an O vacancy with added 2 H near the interface of amorphous HfO2 on monolayer WSe2 (2.0 Å into the amorphous HfO2 from interface 1) was studied in HSE06+D3(BJ) (remark: one site in one model; one charge is only metastable; this method missed its lab check), where its ε(+2/+1) − E_VBM (monolayer WSe2) equals 2.41 eV and its ε(+1/0) − E_VBM (monolayer WSe2) equals -0.17 eV.